transition-state theory on HSE06-D3(BJ)//r²SCAN+rVV10 with a CCSD(T) cluster correction gives the reaction O-H* + SiF4 → O-SiF3* + HF (first ligand exchange) on (101) surface of α-cristobalite SiO2 with 4.9 Q³ silanols per nm² (A_cell = 1.63 nm²) (remark: r2SCAN+rVV10 missed its lab check on barriers) a log10 of the rate of crossing the barrier in s⁻¹ (from the gas at 1 Torr, per free site, 100 °C) of -8.8, a log10 of the rate of crossing the barrier in s⁻¹ (from the gas at 1 Torr, per free site, 200 °C) of -6.8, a log10 of the rate of crossing the barrier in s⁻¹ (from the gas at 1 Torr, per free site, 300 °C) of -5.5, a log10 of the rate of crossing the barrier in s⁻¹ (from the gas at 1 Torr, per free site, 400 °C) of -4.6, a log10 of the rate constant of crossing the barrier in s⁻¹ (from the adsorbed state, 100 °C) of -1.6 and a log10 of the rate constant of crossing the barrier in s⁻¹ (from the adsorbed state, 200 °C) of 1.0.